Q: What does DD-RSH-CAM with spin-orbit coupling give for LaAlN2 (P3121, no. 152)?
A: The offset of the lowest direct gap above the band gap calculated with DD-RSH-CAM is 0.32 eV.

Task: estimate the DD-RSH-CAM result for Mg2AlF7 (C2/m, no. 12).
Answer: offset of the lowest direct gap above the band gap calculated with DD-RSH-CAM 0.44 eV

Task: estimate the DD-RSH-CAM with spin-orbit coupling result for YBiAl2O6 (Pmc21, no. 26).
Answer: offset of the lowest direct gap above the band gap calculated with DD-RSH-CAM 0.14 eV

Task: estimate the DD-RSH-CAM with spin-orbit coupling result for Ba2Sr2AsPH2 (P21, no. 4).
Answer: offset of the lowest direct gap above the band gap calculated with DD-RSH-CAM 0.28 eV

Task: estimate the DD-RSH-CAM with spin-orbit coupling result for BaTiF6 (R-3m, no. 166).
Answer: offset of the lowest direct gap above the band gap calculated with DD-RSH-CAM 0.12 eV

Task: estimate the DD-RSH-CAM result for Al2Ti2SiO9 (C2/c, no. 15).
Answer: offset of the lowest direct gap above the band gap calculated with DD-RSH-CAM 0.17 eV

Q: What does DD-RSH-CAM with spin-orbit coupling give for BeI2 (Pna21, no. 33)?
A: The offset of the lowest direct gap above the band gap calculated with DD-RSH-CAM is 0.13 eV.

Q: What does DD-RSH-CAM with spin-orbit coupling give for ordered CdTe0.75Se0.25 (P-43m, no. 215)?
A: The offset of the lowest direct gap above the band gap calculated with DD-RSH-CAM is 0.00 eV.

Task: estimate the DD-RSH-CAM with spin-orbit coupling result for ZnAl2S4 (Fd-3m, no. 227).
Answer: offset of the lowest direct gap above the band gap calculated with DD-RSH-CAM 0.00 eV

Q: What does DD-RSH-CAM with spin-orbit coupling give for CuGaSi2As4 (I-4, no. 82)?
A: The offset of the lowest direct gap above the band gap calculated with DD-RSH-CAM is 0.22 eV.

Q: What does DD-RSH-CAM with spin-orbit coupling give for HgBe5I12 (C2, no. 5)?
A: The offset of the lowest direct gap above the band gap calculated with DD-RSH-CAM is 0.03 eV.

Task: estimate the DD-RSH-CAM with spin-orbit coupling result for LiCdBS3 (Cc).
Answer: offset of the lowest direct gap above the band gap calculated with DD-RSH-CAM 0.15 eV

Task: estimate the DD-RSH-CAM with spin-orbit coupling result for Tl3SbS3 (R3m, no. 160).
Answer: offset of the lowest direct gap above the band gap calculated with DD-RSH-CAM 0.25 eV

Task: estimate the DD-RSH-CAM with spin-orbit coupling result for MgAs2O6 (P-31m).
Answer: offset of the lowest direct gap above the band gap calculated with DD-RSH-CAM 0.11 eV

Q: What does DD-RSH-CAM give for wurtzite SiC?
A: The offset of the lowest direct gap above the band gap calculated with DD-RSH-CAM is 1.85 eV.

Task: estimate the DD-RSH-CAM with spin-orbit coupling result for BeGe4Te5 (P3m1).
Answer: offset of the lowest direct gap above the band gap calculated with DD-RSH-CAM 0.16 eV

Q: What does DD-RSH-CAM with spin-orbit coupling give for Na2CuAsS4 (I-4, no. 82)?
A: The offset of the lowest direct gap above the band gap calculated with DD-RSH-CAM is 0.00 eV.

Q: What does DD-RSH-CAM with spin-orbit coupling give for AgMg2GaSe4 (I-42m, no. 121)?
A: The offset of the lowest direct gap above the band gap calculated with DD-RSH-CAM is 0.00 eV.

Task: estimate the DD-RSH-CAM result for Be7SiN6 (Pmm2, no. 25).
Answer: offset of the lowest direct gap above the band gap calculated with DD-RSH-CAM 0.04 eV

Task: estimate the DD-RSH-CAM with spin-orbit coupling result for Ag2AlBSe4 (I-4, no. 82).
Answer: offset of the lowest direct gap above the band gap calculated with DD-RSH-CAM 0.00 eV

Q: What does DD-RSH-CAM give for cristobalite-type BPO4 (I-4)?
A: The offset of the lowest direct gap above the band gap calculated with DD-RSH-CAM is 0.25 eV.

Q: What does DD-RSH-CAM with spin-orbit coupling give for BiAsO3 (Cc, no. 9)?
A: The offset of the lowest direct gap above the band gap calculated with DD-RSH-CAM is 0.03 eV.

Task: estimate the DD-RSH-CAM with spin-orbit coupling result for CaAs2O6 (P-31m, no. 162).
Answer: offset of the lowest direct gap above the band gap calculated with DD-RSH-CAM 0.26 eV

Q: What does DD-RSH-CAM with spin-orbit coupling give for ordered Ba0.5Sr1.5ScGaO5 (P1, no. 1)?
A: The offset of the lowest direct gap above the band gap calculated with DD-RSH-CAM is 0.00 eV.